Computed values

formula, case, functional, remark, ¹⁷O quadrupole coupling constant (C_Q) [MHz]
"amorphous mixed oxide of indium, gallium and zinc in the atomic proportions 2:1:2", "O atom (bonded to 2 In, 1 Ga and 1 Zn; 2.90 Å from the defect) (the higher in coupling of 2 such) at an O vacancy holding one H (charge +1; as H on metal; the missing O was bonded to 2 In and 2 Zn; nearest metals Zn at 1.8 Å, Zn at 1.9 Å, In at 2.2 Å, In at 2.6 Å and Ga at 3.4 Å)", LAK on r²SCAN geometries, such values missed their lab check; a learned potential made the glass, -1.65